compound; case; functional; remark; transition-state destabilization relative to the clean surface, both energies referenced to the gas (positive = less stable) [eV]
reaction MoCp(CO)2(NO)* → Mo(cyclo[CCHCHCHCH])(CO)2(NO)* + H* on Mo(110) precovered with 1.7 (Cp) per nm²; 1.75 nm² cell; RPBE//rev-vdW-DF2; "the barrier may be too high, as the path starts above the reactants' lowest state; the clean surface's value is doubtful"; 0.59
reaction Ru(PhEt)(chd)* → Ru(chd)* + PhEt* on Ru(0001) precovered with 5.0 O per nm²; 1.59 nm² cell, PhEt: ethylbenzene, chd: 1,3-cyclohexadiene; optB88-vdW//rev-vdW-DF2; "the same calculation in rev-vdW-DF2 missed its lab check on clean surfaces' barriers; the clean surface's value is doubtful; DFT didn't follow the whole path; the saddle is mainly another motion than the bond's breaking"; -0.19
the reaction NH3* → NH2* + H* on Rh(111) precovered with 1.9 (Cp) per nm²; 1.57 nm² cell; optB88-vdW//rev-vdW-DF2; "the same calculation in rev-vdW-DF2 missed its lab check on clean surfaces' barriers; the clean surface's cell may differ in width"; 0.12
reaction Ir(acac)3* → Ir(CH3C(O)CC(CH3)O)(acac)2* + H* on Ir(111) precovered with 3.7 NH per nm²; 1.61 nm² cell, acac: acetylacetonate; optB88-vdW//rev-vdW-DF2; "the same calculation in rev-vdW-DF2 missed its lab check on clean surfaces' barriers; the layer rearranges into a higher form than its reference, and a lower one may exist; the search may have missed a lower arrangement of the layer; it binds differently on the clean surface"; 1.10